Formula  Symmetry  Case  Method  Remark  Fermi contact term for ⁶⁹Ga [MHz]  b(⁶⁹Ga) (axial hf term, A∥ = a + 2b) [MHz]
wurtzite GaN  P63mc  Fe on Ga's site next to Sn on Ga's site, charge +1, spin 5/2, about Cs symmetry, nucleus: Ga with 4 N at 1.94 to 1.95 Å, 3.19 Å from the atom with the most spin, mean of 2 alike  HSE06  the isotropic part lacks core polarization  5.90  0.97
beta-gallium(III) oxide  C2/m  defect pair of S on the O site and a Ga monovacancy, charge 0, spin 1/2, on the Ga site with 4 O at a mean 1.84 Å and the O site with 3 Ga at a mean 1.87 Å, about C1 symmetry, nucleus: Ga with 6 O at 1.92 to 2.13 Å, 3.63 Å from the atom with the most spin  DD-PBE0 on HSE06 geometries  a lower, rearranged state exists; the isotropic part lacks core polarization  -20.8  0.85